Computed values

Q: What does r2SCAN ΔSCF give for a Ti atom (bonded to 5 N at 2.06 to 2.14 Å and 1 O at 2.10 Å; bonded to the added O; 2.3 Å into the electrode from the electrode's outer plane) at interstitial O (0.3 Å into the electrode from the electrode's outer plane) in a stack of TiN(001)/m-HfO2(010)/TiN(001) stack with 7.5 extra O atoms per nm² (remark: atoms' shifts narrowly missed their lab check; one small model of the interface; includes a wider rearrangement of the stack; atoms move off their sites)?
A: The Ti 2p3/2 BE (vs. EF, calibrated to one measured line) is 455.49 eV and the Ti 2p CLS vs. the average BE in the defect-free electrode interior is 0.34 eV.

Task: estimate the r²SCAN result for a Ga atom (bonded to 5 O; 2.51 Å from the defect) at interstitial H (charge +1; as a hydroxyl; nearest metals Zn at 2.4 Å, Ga at 2.5 Å, In at 2.7 Å, Zn at 2.8 Å and Zn at 2.9 Å) in amorphous In-Ga-Zn oxide (In:Ga:Zn = 1:2:1) (remark: not checked against measurements; a learned potential made the glass; without the cell's charged background, about 0.2 eV higher per unit of positive charge; with the core hole its sign may differ).
Answer: initial-state contribution to the Ga 1s binding energy shift from the average over Ga atoms in the defect-free film 0.52 eV and change in the atom's initial-state Ga 1s binding energy on introducing the defect 0.30 eV

Task: estimate the r2SCAN+rVV10//rev-vdW-DF2 result for loss of one CH3CH(CH2)CH3 ligand from adsorbed Al(CH3CH(CH2)CH3)3 to give adsorbed Al(CH3CH(CH2)CH3)2 and adsorbed CH3CH(CH2)CH3 on Al/Ni-terminated NiAl(110) carrying 1.8 CH2CHCH2 per nm² (surface cell area 1.64 nm²) (remark: the same calculation in rev-vdW-DF2 missed its lab check on clean surfaces' barriers; the barrier may be too high, as the path starts above the reactants' lowest state; the saddle has no imaginary mode on a rigid slab; the layer rearranges into a higher form than its reference, and a lower one may exist).
Answer: ETS − EIS, with the adsorbed reactant as initial state 0.44 eV

Q: What does binary-encounter-Bethe (BEB) theory on G0W0 levels//ωB97X-D3(BJ) give for gaseous NiCl2(OMe2) (name: dichloro(dimethyl ether)nickel) (remark: not checked against measurements)?
A: The total electron-impact ionization cross section Q_ion(12 eV) is 0.403 Å², the total electron-impact ionization cross section Q_ion(15 eV) is 2.21 Å², the total electron-impact ionization cross section Q_ion(20 eV) is 5.60 Å², the total electron-impact ionization cross section Q_ion(30 eV) is 10.8 Å², the total electron-impact ionization cross section Q_ion(50 eV) is 15.5 Å² and the total electron-impact ionization cross section Q_ion(70 eV) is 16.9 Å².

Q: What does rev-vdW-DF2 with spin-orbit coupling give for ZnBr2 (CdI2 type) on PtSe2 as a parallel bilayer in the laterally shifted AbC BcA stacking (stacking order: bottom → top, anions: uppercase, in-plane lattices: strained to match) (remark: not checked against measurements)?
A: The valence-band maximum (VBM) at Γ vs. vacuum above the slab is -5.535 eV, the share of the VBM partial charge density in layer 1 from the bottom is 100 %, the share of the VBM partial charge density in layer 2 from the bottom is 0.00 %, the CB minimum w.r.t. the vacuum above the top surface (k at 0.44 of Γ→M) is -4.385 eV, the CBM weight on layer 1 from the bottom is 97 % and the CBM weight on layer 2 from the bottom is 3 %.

Q: What does HSE06 on r2SCAN geometries give for Si3Ge (P-4m2) with V on 2.08% of the Si sites (7.5×10²⁰ cm⁻³) (ordered alloy, periodic array of neutral dopants, site beside 2 Si and 2 Ge, at the undoped r2SCAN lattice, site symmetry mm2, no spin-orbit coupling) (remark: not checked against measurements; another form is close in energy, and other methods may prefer it)?
A: The magnetic moment per dopant atom is 1 μ_B, the V local moment is 1.58 μ_B and the magnetic moment on the neighbours of V is -0.26 μ_B.

Q: What does r2SCAN+rVV10 give for the band of the symmetric stretch of H bonded to two B (one mode per cell) at the reacting site after the step N-H* + B2H6 → N-B2H5* + H2 on (0001)-oriented β-Si3N4 with 6.0 NH2 and 6.0 NH surface species per nm² (cell area 1.5 nm²) (remark: such values missed their lab check in r2SCAN+rVV10; the product may have lower forms)?
A: The band position (harmonic approximation) is 2007 cm⁻¹ and the harmonic frequency ω of the deuterated analog (D for H) is 1454 cm⁻¹.

Task: estimate the LAK on r2SCAN geometries result for an O atom (bonded to 3 Ga; 2.72 Å from the defect) at an O vacancy holding two H (charge +2; as one H on metal and a hydroxyl; the missing O was bonded to 3 Ga; nearest metals Ga at 2.0 Å, Ga at 2.1 Å, Ga at 2.3 Å, Ga at 2.8 Å and Ga at 3.1 Å) in amorphous indium-gallium oxide (1:2 In:Ga) (remark: such values missed their lab check; a learned potential made the glass).
Answer: C_Q(¹⁷O) 5.17 MHz